Compound; Symmetry; Case; experimental value; Theory; Remark; Result
NaLiCu2Se2; P4mm; bromine-for-selenium substitution (BrSe) (9-fold site), 25% Br substitution; -; DFT (PBEsol); -; "mean dopant–neighbour distance over the 9 closest atoms 3.297 angstrom; volume change per atom 18.59 %"
Sn3S2Se4; P3m1; hafnium-for-tin substitution (HfSn) (site 3 of 3), 1 of 12 replaced; -; PBE+D3(BJ); -; "length of lattice vector a 3.770 angstrom; c 17.97 angstrom; mean dopant–neighbour distance over the 6 closest atoms 2.684 angstrom; volume change per atom -0.337 %"
In4AlGaP4As2; P2; neutral gallium-on-indium antisite defect (GaIn) (site 1 of 2), 24-site supercell, all Δμ = 0 relative to the elemental phases; -; DFT (PBE); doubtful: it includes the strain energy of another functional's geometry; formation energy -0.48 eV
α-quartz silicon dioxide(0001); -; 5.5 Å thick film; SiO2 (quartz, P3121): mean surface energy 0.78 J/m² (powder); non-SCC DFTB (tight binding); -; surface formation energy 1.60 J m-2
Ta2Se3S; P3m1; -; -; LDA (VWN); -; density of states within about 0.4 eV of the Fermi energy 0.475 states/eV per atom
ZrTiSi2; Pmc21; indium-for-silicon substitution (InSi) (next to 2 Si, 3 Ti and 4 Zr), 1 of 16 replaced; -; DFT (r2SCAN); -; density of states within about 0.4 eV of the Fermi energy 0.372 states/eV per atom
LaBiO3; R3c; lead-for-bismuth substitution (PbBi), 1 of 6 replaced; -; HSE06@PBE; -; "calculated width of the largest electronic gap close to E_F 2.916 eV; calculated occupied-unoccupied gap 0.839 eV; net spin magnetization integrated over the cell 0.997 μB; largest atomic spin magnetic moment 0.184 μB"
Ag2NiSn(1 0 0); P4/nmm; 4.2 Å thick film; -; DFT (r2SCAN); doubtful; density of states within about 0.2 eV of the Fermi energy 0.675 states/eV per atom